DFT results

Crystal & Symmetry & Case & Theory & Remark & Result \\
\hline
monoclinic HfO$_{2}$ & - & interstitial N atom, M$_{tot}$ = 0 μ_B at q = -1, M$_{tot}$ = 1 μ_B at q = -2 & DD-r2SCAN & a lower electronic state was found; one charge is never the lowest (negative U); such values missed their lab check & Franck–Condon relaxation energy in charge state -1 after a vertical transition from charge state -2 3.12 eV \\
alpha-quartz SiO$_{2}$ & P3$_{2}$21, No. 154 & Mg-Sn pair (Mg$_{Si}$–Sn$_{Si}$), spin state with total moment 2 μB for defect charge +2 and 1 μB for defect charge +1, metastable form of the defect at charge +1 & hybrid DFT (HSE06) & it has rearranged away from the named sites; the same atoms are lower as another defect; from an extrapolated curve; such values missed their lab check & Franck–Condon relaxation energy in charge state +2 after a vertical transition from charge state +1 1.32 eV; S$_{HR}$ in charge state +2, from the geometry of charge state +1 33 \\